Computed values

rev-vdW-DF2 predicts that alpha-platinum(IV) oxide in #164 has a net moment of 0.0 μB per atom.
PBE predicts that CaPd2In in #225 has a net moment of 0.0 μB per atom.
r2SCAN predicts that Li2Al3TaO8 in #166 has a net moment of 0.0 μB per atom.
r²SCAN+rVV10 predicts that Pt17Ag8Ge3 in R32 has a net moment of 0.0 μB per atom.
r2SCAN gives CeCoC2 in #38 a net moment of 0.0 μB per atom.
PBE predicts that CrB-type yttrium monosilicide has a net moment of 0.0 μB per atom.
r2SCAN predicts that Ru2ZnSi2 in I4/mmm has a net moment of 0.0 μB per atom.
r2SCAN gives La(OH)2Cl in #11 a net moment of 0.0 μB per atom.
r²SCAN+rVV10 predicts that corundum-type gallia has a net moment of 0.0 μB per atom.
r²SCAN+rVV10 predicts that BaYI5 in #11 has a net moment of 0.0 μB per atom.
r²SCAN+rVV10 predicts that scheelite-type yttrium orthovanadate has a net moment of 0.0 μB per atom.
r2SCAN predicts that ScCuPb in #186 has a net moment of 0.0 μB per atom.
r2SCAN gives K5InO4 in #59 a net moment of 0.0 μB per atom.
r2SCAN predicts that LaAgSi in #189 has a net moment of 0.0 μB per atom.
r²SCAN+rVV10 gives RbK3S4 in #5 a net moment of 0.0 μB per atom.
r2SCAN predicts that AlRh3V4O16 in #12 has a net moment of 0.0 μB per atom.
r²SCAN+rVV10 gives Sc4O4SeS in P-3m1 a net moment of 0.0 μB per atom.
r2SCAN predicts that LaLuSe3 in #63 has a net moment of 0.0 μB per atom.
r2SCAN gives Pb3ZnSnGe4O14 in #1 a net moment of 0.0 μB per atom.
PBE gives La3Sn in Pm-3m a net moment of 0.0 μB per atom.
r²SCAN+rVV10 predicts that matlockite-type SrBrF in P4/nmm has a net moment of 0.0 μB per atom.
PBE predicts that zirconium monophosphide in #225 has a net moment of 0.0 μB per atom.
PBE gives SrThRu4 in P-3m1 a net moment of 0.0 μB per atom.
r2SCAN gives PrHoAl4 in #216 (remark: 4f moments left out) a net moment of 0.0 μB per atom. Experimentally, Ho0.5Pr0.5Al2 (alloy) has a saturation moment per atom of 1.13 μB (4.2 K).
optB86b-vdW gives Zr4ICl3 in #6 a net moment of 0.0 μB per atom.
r2SCAN gives CuPtSbS2 in #36 a net moment of 0.0 μB per atom.
r2SCAN predicts that CuGeS2 in C2/m has a net moment of 0.0 μB per atom.
r2SCAN gives CeOSe in #129 a net moment of 0.0 μB per atom.
r2SCAN gives CuGaCl4 in #112 a net moment of 0.0 μB per atom.
r²SCAN+rVV10 gives calcium zirconium oxide in #148 a net moment of 0.0 μB per atom.
PBEsol predicts that Mg2Rh3Ge in #164 has a net moment of 0.0 μB per atom.
r2SCAN predicts that WRe2AlSi in I4mm has a net moment of 0.0 μB per atom.